Calculated properties

PBE gives KLiTa<sub>2</sub>O<sub>6</sub> [Cmmm, #65] a lowest optical phonon frequency at Γ (imaginary shown as negative) of -208.9 cm^-1, an average high-frequency dielectric constant of 5.375 and an orientationally averaged refractive index in the long-wavelength limit of 2.318. r²SCAN+D3(BJ) gives 1T-titanium(IV) selenide [P-3m1, #164] a lowest optical phonon frequency at Γ (imaginary shown as negative) of 145.7 cm^-1. PET-OMAD-S (machine-learned potential) predicts that HfZrSe<sub>4</sub> [P-4m2, #115] has a lowest optical phonon frequency at Γ (imaginary shown as negative) of -49.08 cm^-1. PBE gives a sheet of Ga<sub>2</sub>TeSe a lowest optical phonon frequency at Γ (imaginary shown as negative) of 50.07 cm^-1.